Calculated properties

Compound	Case	Theory	Remark	Result
H-Ge(111) surface with each top Ge atom singly terminated	etch step (*Ge)GeF3 + HCl(g) → *GeH + GeClF3(g) (HCl breaking the last Ge-Ge back bond; once the site has reacted with 2 HF), cell area 1.25 nm²	rev-vdW-DF2//r2SCAN+rVV10	not checked against measurements	reactant adsorption energy (negative if bound) -0.30 eV
Si(111) capped by a monolayer of Br, one on each topmost Si	etch step (*Si)3SiBr + Cl(g) → Si-Cl-Si, with the radical bridging the two atoms whose bond has parted (Cl• breaking the Si-Si back bond), 1.15 nm² supercell	HSE06-D3(BJ)//r2SCAN+rVV10	not checked against measurements; the gas has taken charge in one state, which semilocal DFT tends to put too low; without the halogen atom's spin-orbit coupling	adsorption energy before reaction (negative if bound) -0.38 eV
α-cristobalite SiO2(101) with 4.9 single silanols per nm²	reaction O-Ti(OEt)3* + H2O → O-Ti(OH)(OEt)2* + EtOH (co-reactant's ligand exchange; following O-H* + Ti(OEt)4 → O-Ti(OEt)3* + EtOH; the grafted Ti is bonded to one O of the surface), 1.63 nm² cell	HSE06-D3(BJ)//r2SCAN+rVV10	not checked against measurements	reactant adsorption energy (negative if bound) -0.68 eV; reaction energy after byproduct desorption, relative to the separated reactants 0.31 eV; E(separated products) − E(separated reactants) at the best site found 0.21 eV; energy of the adsorbed products relative to the separated reactants, prior to desorption -0.54 eV; energy required to desorb the gaseous product 0.85 eV